Simulation summary

With r2SCAN+rVV10, we obtain for TiS [P-6m2, no. 187] (remark: doubtful) a density of states N(E) averaged over approximately E<sub>F</sub> ± 0.2 eV of 0.161 states/eV per atom.